Task: estimate the r2SCAN result for Ga2 Ni6 Tm3 (Im-3m, #229).
Answer: quadrupole coupling size (Ga) 22.8 MHz and highest NQR line (Ga) 11.4 MHz

Task: estimate the r2SCAN+rVV10 result for Ba2 S1 Se3 Ti1 (Immm, #71).
Answer: sunlight absorbed by an opaque piece 66 %, daylight through a 10 nm film 44 %, width of hyperbolic range 0.00 eV and mean interband ε2 from 800 to 2500 nm 4.1

Task: estimate the r2SCAN+rVV10 result for At1 Cl1 K2 (R-3m, #166).
Answer: field gradient Vzz (Cl) -1.44 ×10²¹ V/m², field gradient's asymmetry (Cl) 0.00, quadrupole coupling size (Cl) 2.84 MHz and highest NQR line (Cl) 1.42 MHz

Task: estimate the r2SCAN result for La2 Mg1 Zr1 (P4/mmm, #123).
Answer: states at the Fermi level per eV per atom of its element (La 5d) 1.01, states at the Fermi level per eV per atom of its element (La 4f) 0.13 and states at the Fermi level per eV per atom of its element (Zr 4d) 1.19

Task: estimate the r2SCAN result for Ta4Ru5Ge (P4/mmm).
Answer: resistivity times mean free path along worst axis 28.2 ×10⁻¹⁶ Ω m²

Task: estimate the r2SCAN result for Ca2YZrAs4 (P2/m).
Answer: interband ε2 (3 eV) 4.6 and interband ε2 (5 eV) 9.6

Q: What does r2SCAN give for Ca4Bi6O13 (Amm2)?
A: The volume is 16 Å³ per atom.

Task: estimate the r2SCAN result for Co1 Ga3 Ge2 Hf3 (P-62m, #189).
Answer: states at the Fermi level 0.39 per eV per atom

Task: estimate the r2SCAN result for Ni9 Sc2 W1 (P4/mmm, #123).
Answer: energy of formation -0.3 eV per atom

Task: estimate the r2SCAN+U shifted to the HSE06 gap result for Nb3 O24 P6 Ti1 (P1, #1).
Answer: calculated onset above band gap 0.01 eV, onset of direct absorption at 10 per μm 4.40 eV, direct absorption at 589 nm 0.00 per μm and efficiency of an ideal solar cell 0.5 μm thick by direct absorption 18.2 %

Task: estimate the r2SCAN+U+rVV10 result for Cl8 Fe2 Sr1 Tl1 (C2/m, #12).
Answer: magnetisation 0.30 T and spin polarisation at Fermi level -100 %

Task: estimate the r2SCAN+U+rVV10 result for Cr2 Cs3 I9 (R-3c, #167).
Answer: energy above hull 16 meV/atom, density 4.86 g/cm³ and formation energy with spin-orbit coupling -1.094 eV/atom